DFT results

compound  symmetry  system  functional  remark  mean atomic volume [Å^3/atom]
Pb5Se2Te4Zn  P3m1, No. 156  -  vdW-DF-C09  -  38
InS2Ta  P-6m2, No. 187  +1.2% uniaxial strain along [0001]  TM  -  21
LaNiO2  P4/mmm  -3% biaxial strain in the (100) plane  DFT-HSE06  doubtful  13
AsCdGaTe  R3m, No. 160  -  DFT-HSE06  -  29
InN3Sc2  P-3m1, No. 164  -2.4% biaxial strain in the (0001) plane  LAK  -  12
P2ScTi  R-3m, No. 166  at 10 GPa  BEEF-vdW  -  16
AgBiBr6Li2  R3, No. 146  +1% biaxial strain in the (0001) plane  DFT-PBEsol  -  27
ZrTiNi6  Cmmm  -  HISS  -  12